{"formula": "Cr₃MnGa₂ intermetallic", "sg": "P4mm, No. 99", "xc": "vdW-DF2", "formation energy per atom [eV/atom]": 0.08}
{"formula": "AsFLaPt", "sg": "P4/nmm, No. 129", "xc": "PET-MAD-S 1.6 (machine-learned potential)", "remark": "doubtful: it relaxed to a cell whose proportions differ from the given one's by over 8%", "formation energy per atom [eV/atom]": -2.20}
{"formula": "titanium oxide Ti₃O", "sg": "R3̄c, No. 167", "xc": "SevenNet-l3i5 (machine-learned potential)", "formation energy per atom [eV/atom]": -1.37}
{"formula": "lanthanum platinum phosphide LaPtP", "sg": "P6̄m2, No. 187", "xc": "DFT (PBEsol)", "formation energy per atom [eV/atom]": -1.41}
{"formula": "magnesium lanthanum vanadium oxide MgLa₂VO₆", "sg": "R3̄, No. 148", "xc": "MS-PBEl", "remark": "doubtful: it includes the strain energy of another functional's geometry", "formation energy per atom [eV/atom]": -3.06}
{"formula": "Al₇As₅PSb", "sg": "R3m, No. 160", "xc": "DFT-LDA", "remark": "doubtful: it includes the strain energy of another functional's geometry", "formation energy per atom [eV/atom]": -0.45}
{"formula": "AlB₂GaN₄", "sg": "R3m, No. 160", "xc": "optB86b-vdW", "formation energy per atom [eV/atom]": -0.88}
{"formula": "Ag₂HgS₃SeSn", "sg": "Cm, No. 8", "xc": "LDA+SOC", "remark": "doubtful: it includes the strain energy of another functional's geometry", "formation energy per atom [eV/atom]": -0.24}
{"formula": "W₆PtGa intermetallic", "sg": "Pm3̄, No. 200", "xc": "HSE06 hybrid DFT", "formation energy per atom [eV/atom]": 0.02}
{"formula": "Ba2AgMg", "sg": "Amm2", "xc": "SevenNet-l3i5 (machine-learned potential)", "formation energy per atom [eV/atom]": -0.18}
{"formula": "LiTaPtCd intermetallic", "sg": "F4̄3m, No. 216", "xc": "DFT-LDA", "formation energy per atom [eV/atom]": -0.34}
{"formula": "1T-GeTe2", "sg": "P-3m1", "xc": "r2SCAN+rVV10", "formation energy per atom [eV/atom]": 0.05}
{"formula": "magnesium silver phosphide MgAgP", "sg": "P4/nmm, No. 129", "xc": "HSE06 hybrid DFT", "formation energy per atom [eV/atom]": -0.33}
{"formula": "MgZrRu4", "sg": "F-43m", "xc": "MACE-MPA-0 (machine-learned potential)", "formation energy per atom [eV/atom]": -0.14}
{"formula": "ClCs₃F₂", "sg": "P3̄m1, No. 164", "xc": "r2SCAN meta-GGA", "formation energy per atom [eV/atom]": -2.63}
{"formula": "Pt₂Pd₂Mg intermetallic", "sg": "Immm, No. 71", "xc": "r2SCAN meta-GGA", "formation energy per atom [eV/atom]": -0.41}
{"formula": "HfSSe₅Ti₂", "sg": "P3m1, No. 156", "xc": "DFT-LDA", "remark": "doubtful: it includes the strain energy of another functional's geometry", "formation energy per atom [eV/atom]": -1.25}
{"formula": "Na2AgCl3", "sg": "Immm", "xc": "HSE06 hybrid DFT", "formation energy per atom [eV/atom]": -1.49}
{"formula": "Ba3CaMg2", "sg": "P4/mmm", "xc": "PET-OMAD-S (machine-learned potential)", "formation energy per atom [eV/atom]": -0.02}
{"formula": "YAlTe2", "sg": "Pm", "xc": "HSE06 hybrid DFT", "formation energy per atom [eV/atom]": -1.10}
{"formula": "Lu2AsTe", "sg": "R-3m", "xc": "HSE06 hybrid DFT", "formation energy per atom [eV/atom]": -1.57}
{"formula": "Li2ThBr2I4", "sg": "C2/m", "xc": "DFT (PBEsol)", "formation energy per atom [eV/atom]": -1.50}
{"formula": "α-ThSi2-type LaSi₂", "lab value": "formation enthalpy -183 kJ/mol (298 K)", "xc": "DFT-LDA", "formation energy per atom [eV/atom]": -0.67}
{"formula": "Ni₂GaZn intermetallic", "sg": "P6₃/mmc, No. 194", "xc": "DFT (PBEsol)", "formation energy per atom [eV/atom]": -0.26}
{"formula": "TiHfCN", "sg": "P4mm", "xc": "HSE06 hybrid DFT", "formation energy per atom [eV/atom]": -1.41}
{"formula": "KBrF6", "sg": "R-3m", "xc": "rMS-RPBEl", "formation energy per atom [eV/atom]": -1.34}
{"formula": "CdAuSn intermetallic", "sg": "F4̄3m, No. 216", "xc": "SevenNet-0 (machine-learned potential)", "formation energy per atom [eV/atom]": -0.22}
{"formula": "O₄SiZn₂", "sg": "Pbam, No. 55", "lab value": "O4SiZn2 (R-3): formation enthalpy -1636.7 kJ/mol, or -2.4233 eV/atom (298 K)", "xc": "optB86b-vdW", "remark": "doubtful: it includes the strain energy of another functional's geometry", "formation energy per atom [eV/atom]": -2.06}
{"formula": "CsLiWO4", "sg": "I-4", "xc": "rSCAN", "remark": "doubtful: it includes the strain energy of another functional's geometry", "formation energy per atom [eV/atom]": -2.42}
{"formula": "nickel telluride NiTe₂", "sg": "Pa3̄, No. 205", "lab value": "NiTe2 (P-3m1): formation enthalpy -21 kcal/mol (298 K)", "xc": "PET-OMat-S (machine-learned potential)", "formation energy per atom [eV/atom]": -0.19}
{"formula": "hafnium germanide HfGe", "sg": "P6₃/mmc, No. 194", "case": "starting from the NiAs-type structure", "xc": "HSE06 hybrid DFT", "remark": "doubtful: it includes the strain energy of another functional's geometry", "formation energy per atom [eV/atom]": -0.57}
{"formula": "MgRhGa", "sg": "P-62m", "xc": "HSE06 hybrid DFT", "remark": "doubtful: it includes the strain energy of another functional's geometry", "formation energy per atom [eV/atom]": -0.63}